Calculated properties

Compound  Theory  Segregation energy from the bulk [eV]  Shift of the electron barrier [eV]
sample 14 of silicon contacted by amorphous Ti<sub>0.50</sub>Si<sub>0.50</sub> with the Si atom at site 3 of plane 1 (adjacent to 4 Ti and 2 Si) replaced by B  r2SCAN (VASP, unrelaxed, k points: 4)  -0.14  0.06
substitutional Ga on Si site 6 (2 Ti and 4 Si neighbours) in plane 2 of the a-Ti<sub>0.50</sub>Si<sub>0.50</sub>/Si contact (wide sample 3)  r2SCAN (VASP, unrelaxed)  -0.91  0.072
phosphorus dopant replacing silicon at site 1 of atomic plane 4 (coordinated by 4 Si) at the interface between silicon and amorphous Ti<sub>0.33</sub>Si<sub>0.67</sub>, sample 3  HSE06 with spin–orbit coupling  -0.62  -1.05
antimony dopant replacing silicon at site 1 of atomic plane 2 (coordinated by 4 Si) at the interface between silicon and amorphous Ti<sub>0.50</sub>Si<sub>0.50</sub>, sample 14  HSE06 with spin–orbit coupling  -0.61  -0.02